Calculated properties

HfNbCN (No. 109) by DFT-PBEsol -> DOS near E_F (about ±0.2 eV) 0.303 states/eV per atom, Voigt–Reuss–Hill shear modulus 189.2 GPa, Young's modulus E in the Hill approximation 465.8 GPa, C11 648.6 GPa, C12 127.5 GPa, C13 112.6 GPa